First-principles data

| Formula | Symmetry | Theory | Lowest zone-center optical phonon frequency (negative if imaginary) [cm⁻¹] |
|---|---|---|---|
| AgSmS2 | R-3m | GGA-PBEsol | 58.13 |
| BeCu2GeO4 | #82 | SevenNet-0 (machine-learned potential) | -58.40 |